- dissociation of adsorbed SiH2I2 into adsorbed SiH2I and I on the Si-terminated C54-TiSi2(111) surface precovered with 3.7 N(CH3)2/nm², lateral cell area: 1.36 nm²: r2SCAN+rVV10//rev-vdW-DF2 (remark: the same calculation in rev-vdW-DF2 missed its lab check on clean surfaces' barriers; it may split as it lands; the layer rearranges into a higher form than its reference, and a lower one may exist) intrinsic activation energy of the surface step, from the adsorbed reactant 0.71 eV
- SiI2 adsorbed on silicon-terminated TaSi2(10-12) after deposition of 15.7 at./nm² of silicon, lateral cell area: 1.53 nm²: RPBE//rev-vdW-DF2 (remark: the same calculation in rev-vdW-DF2 missed its lab check on clean surfaces; the surface itself rearranges; the layer rearranges into a lower form than its reference; the layer is metastable) E_ads (negative if bound) -1.54 eV
- hydroxylated bixbyite In2O3(111), with 3.4 bridging OH per nm², band of the skeletal bend at Mo bonded to Cl and three O (mixed with the skeletal bend at In bonded to six O; In-O stretch of O bonded to In and Mo; 2 modes per cell) at the reacting site after the step O-H* + MoO2Cl2 → O-MoO2Cl* + HCl, 1.8 nm² cell: rev-vdW-DF2 (remark: such values missed their lab check in r2SCAN+rVV10; the product may have lower forms) intensity-weighted mean harmonic frequency 326 1/cm
- hydroxylated α-Al2O3(0001) with bridging OH at 15.3 per nm², one impact of a neutral 50 eV Ar atom, straight down the normal, aimed 1.44 Å off the H atom sitting 0.8 Å above the top and 0.95 Å off the O atom at the top, slab at 0 K, depth measured downward from the host's highest atom, negative above: r2SCAN molecular dynamics (remark: the total energy wasn't well conserved; one trajectory, not a mean) change in potential energy ΔU at t = 0.8 fs -0.03 eV, change in potential energy ΔU at t = 5 fs 0.03 eV, change in potential energy ΔU at t = 9.2 fs 0.88 eV, change in potential energy ΔU at t = 13.4 fs 5.21 eV, change in potential energy ΔU at t = 17.8 fs 12.49 eV, change in potential energy ΔU at t = 18.7 fs 13.19 eV
- zinc-blende GaP (F-43m), S on P's site next to a vacancy of Ga, charge -1, spin 1/2, about Cs symmetry, nucleus: Ga with 4 P at 2.33 to 2.38 Å, 2.33 Å from the atom with the most spin, mean of 2 alike: HSE06 (remark: the isotropic part lacks core polarization) ⁶⁹Ga principal hyperfine coupling constant (smallest in magnitude) -37.1 MHz, gallium-69 hyperfine parameter along the principal axis of second-strongest coupling -40.6 MHz, gallium-69 hyperfine parameter along the principal axis of strongest coupling -42.3 MHz
- cubic SZn, point defect P(S): r2SCAN (remark: the spin is unsure) N_unpaired (q = 0) 1, N_unpaired (q = -1) 0.0
- quartz-type GeO2, Hf(Ge)-N(O), charge +1, spin 1, about C1 symmetry, nucleus: Ge with 3 O at 1.73 Å and 1 N at 1.90 Å, 1.9 Å from the atom with the most spin: HSE06 (remark: the isotropic part lacks core polarization) ⁷³Ge Fermi contact hyperfine interaction 16.3 MHz, ⁷³Ge anisotropic hf coupling A_aniso (A∥ = A_iso + 2A_aniso) 0.57 MHz
- AlN, point defect Co(Al), charge +1, spin 5/2, about C3v symmetry, nucleus: Co with 4 N at 1.90 Å, part of the defect and with the most spin: HSE06 Voronoi atomic spin population ρ 3.170 electrons, local s-channel spin population (PAW-sphere projection) -0.008 electrons, atomic p spin population ρp (PAW sphere) 0.139 electrons, d contribution to the site's PAW-sphere spin magnetisation 3.017 electrons
- F-covered Si(100)-p(2×1) with all dimers doubly occupied (one F per dimer Si), surface F atom (bonded to Ti of the adsorbate; 0.4 Å above the adsorbate-free surface's top heavy atom) beside reacted Ti(NMe2)4 (split into C6H18FN3Ti (with F from the slab, with no bond to the surface) and C2H6N (on Si)), surface coverage 0.85 nm⁻²: r2SCAN on r2SCAN+rVV10 geometries (remark: other products may be lower) ground-state QTAIM charge of F -0.76 e, QTAIM charge of F in the presence of the core hole, including the hole's charge -0.02 e
- α-In2Se3-type monolayer of AlGaS2Se with S-Al-Se-Ga-S stacking from the bottom, optimized from a polar initial structure, lower metal tetrahedrally and upper metal octahedrally coordinated: r2SCAN+rVV10 (remark: not checked against measurements; another form is lower than the polar one) Al–Se distance, CN(Al) = 4 2.29 Å, Al–S distance, CN(Al) = 4 2.32 Å, Ga–S distance, CN(Ga) = 6 2.38 Å, Ga–Se distance, CN(Ga) = 6 2.68 Å
- amorphous SiO2 presenting 1.4 free OH per nm², reaction Si(HCOO)2* + HCOOH(g) → Si(HCOO)3* + H* (on O) at a top Si atom (originally bonded to 4 O), A = 1.45 nm² per surface cell: r2SCAN+rVV10 (remark: not checked against measurements; a state is an ion pair, not a neutral adsorbed molecule; a state may be metastable; another Si also takes a fifth neighbour, which the equation doesn't show; one patch of a glass that a learned potential made; the site is in a strained three-membered ring; the surface is metastable, as it has a lower form) reaction energy of the ligand's uptake -0.52 eV
- Al2MgO4 spinel, point defect Ru(i): r2SCAN with HSE06 band edges (remark: a lower state may be missing; less sure for a partly filled d or f shell; the host's gap may be too narrow) acceptor level (0/-) above Ev 5.52 eV, acceptor level (0/-) below Ec 1.67 eV, double acceptor level (-/2-) above Ev 6.63 eV, double acceptor level (-/2-) below Ec 0.56 eV
- monoclinic HfO2, F(O)-Sc(Hf), charge +1, spin 1/2, on the O site with 3 Hf at a mean 2.08 Å, about C1 symmetry, nucleus: O with 3 Hf at 2.04 to 2.15 Å, 2.71 Å from the atom with the most spin: r2SCAN on HSE06 geometries e²qQ/h for ¹⁷O 1.03 MHz, Voronoi atomic spin population ρ 0.077 electrons
- H in-diffusion saddle point at the (100)-oriented Rh surface, 15.5 H/nm² (9/cell), weakest-bound adatom, surface ↔ subsurface (≤ 2.15 Å deep), most stable site of each, rest on the surface: rev-vdW-DF2 magnitude of the largest host-atom displacement from all H in the simulation cell 0.37 Å, host-lattice strain energy per cell due to all H atoms 0.57 eV
- aqueous-phase breaking of the Si-H bond of SiH(OH)2-H by the F⁻ ion, associative pathway, 3 additional explicit waters, etchant concentration 1 mol/L: LC-ωPBE-D3(BJ)/SMD//B3LYP-D4 (remark: this method missed its lab check; the change with temperature is unreliable) log10 of the per-bond transition state theory rate in s⁻¹ at 80 °C in 1 M etchant -1.5
- cyclo[CCCHCHCHCH] adsorbed on Si-terminated tetragonal WSi2(112) precovered with 14.5 Si per nm², lateral cell area: 1.24 nm²: RPBE//rev-vdW-DF2 (remark: the same calculation in rev-vdW-DF2 missed its lab check on clean surfaces; the surface itself rearranges; an adsorbed state may be short-lived; the search may have missed a lower arrangement of the layer) formation energy referenced to gas-phase CH4 and H2 6.95 eV, change in adsorption energy relative to the clean surface (positive = weaker binding) -0.79 eV
- clean (0001) surface of hexagonal La2O3, F atom (bonded to 4 La of the surface) of reacted MoF6 (split into F5MoO (with O from the slab, on La) and F (on La)), surface coverage 0.83 nm⁻²: HSE06 ΔSCF on r2SCAN+rVV10 geometries (remark: not checked against measurements; other products may be lower; a little less sure, as it converged slowly) F 1s BE shift (reference: F attached to Mo in MoF6 vapor) -4.02 eV
- the reaction AlH(CH3)2* → Al(CH3)2* + H* on Al-terminated RuAl(100) precovered with 14.9 Al per nm², 1.07 nm² cell: RPBE//rev-vdW-DF2 (remark: this method puts whole depositions too far uphill; the layer is metastable) reaction energy relative to isolated adsorbed species, without coadsorbate interactions 0.11 eV
- Rh(CH2CHCH2)(CO)2* scission to Rh(CH2CCH2)(CO)2* + H* on Si-terminated RhSi (011) (MnP structure type, axis convention b < a < c) precovered by 7.6 I nm⁻², lateral cell area: 1.58 nm²: optB88-vdW//rev-vdW-DF2 (remark: the same calculation in rev-vdW-DF2 missed its lab check on clean surfaces' barriers) transition-state level on the energy profile, with the gas-phase reactant as zero 2.33 eV
- surface reaction Si2H6(a) → 2 SiH3(a) on Si-terminated NbSi2 (10-12) precovered with 6.5 Br per square nanometre, lateral cell area: 1.53 nm²: r2SCAN+rVV10//rev-vdW-DF2 (remark: the same calculation in rev-vdW-DF2 missed its lab check on clean surfaces' barriers; the surface itself rearranges; the layer rearranges into a higher form than its reference, and a lower one may exist; only an estimate, as no saddle converged) reverse reaction barrier with respect to separately adsorbed products 1.98 eV, transition-state level on the energy profile, with the gas-phase reactant as zero 1.46 eV
- hydroxylated wz-ZnO(0001) at a bridging-OH density of 5.6 nm⁻², reaction O-H* + InCl3 → O-InCl2* + HCl (first ligand exchange), lateral cell size 1.08 nm²: transition-state theory on RPBE//r2SCAN+rVV10 (remark: r2SCAN+rVV10 missed its lab check on barriers; the polar slab has an unscreened field; the saddle may be that of another motion) log₁₀ of the barrier-crossing rate constant (s⁻¹) from an intermediate at 100 °C -11.9, log₁₀ of the barrier-crossing rate constant (s⁻¹) from an intermediate at 200 °C -6.2, log₁₀ of the barrier-crossing rate constant (s⁻¹) from an intermediate at 300 °C -2.4, log₁₀ of the barrier-crossing rate constant (s⁻¹) from an intermediate at 400 °C 0.2
- a-InGaZnO (In:Ga:Zn = 4:1:1), O atom (of those within 4 Å) whose 1s level changes most at an O vacancy (charge 0): r2SCAN with a full core hole (remark: such values missed their lab check; a learned potential made the glass; some sites may ionize in a larger cell; some sites aren't minima in HSE06; some sites include a lasting rearrangement of the glass) per-atom defect-induced shift of the O K-edge onset, averaged over the 3 O sites coordinated by 3 In -0.14 eV, O K-edge XANES onset energy shift with respect to the same atom in the defect-free host, averaged over the 3 sites where the absorber is bonded to 3 In and 1 Zn -0.70 eV, per-atom defect-induced shift of the O K-edge onset, averaged over the 6 O sites coordinated by 4 In -0.36 eV, O K-edge absorption centroid shift relative to the same atom without the defect, averaged over 25 sites -0.10 eV, O K-edge XAS center-of-mass shift relative to the same atom with no defect (bottom of the range over 25 sites) -0.36 eV, ΔE_centroid (O K-edge XAS, same atom with defect minus without, max over 25 sites) 0.31 eV
- non-crystalline Ga-Zn oxide of metal composition Ga:Zn = 1:1, Zn atom (bonded to 3 O; to 4 O without the defect; 3.03 Å from the defect) at an O vacancy holding one H (charge -1; as H on metal; the missing O was bonded to 2 Ga and 1 Zn; nearest metals Zn at 1.7 Å, Ga at 1.9 Å, Zn at 2.5 Å, Zn at 3.0 Å and Ga at 3.1 Å): HSE06 on r2SCAN geometries (remark: such values missed their lab check; a learned potential made the glass; metals trap two of the electrons; includes a lasting rearrangement of the glass) C_Q(⁶⁷Zn) 48.3 MHz
- beta-N4Si3 (P63/m, hexagonal), Ge(Si)-Ge(Si), charge -1, spin 1/2, about C1 symmetry, nucleus: Ge with 4 N at 1.87 to 1.93 Å, part of the defect and with the most spin: PBEsol on HSE06 geometries (remark: this charge is never the stable one; the isotropic part lacks core polarization) ⁷³Ge Fermi contact hyperfine interaction -553 MHz, ⁷³Ge anisotropic hf coupling A_aniso (A∥ = A_iso + 2A_aniso) -8.44 MHz